DFT results

The recoil ejection of SiH3 from the surface of Si(110), with one H on each top Si atom, then modified (added H: 4.8 per nm²) (SiH₃ group with 1 Si–Si back-bond and its Si at 0.97 Å below the outermost atom, launched as a whole along the outward normal, 1.25 nm² surface cell, T = 0 K) was studied in r²SCAN (remark: this method missed its lab check on differences between elements' cohesive energies), where its frozen-atom removal energy (to take neutral SiH3 far away with every atom frozen) equals 2.89 eV.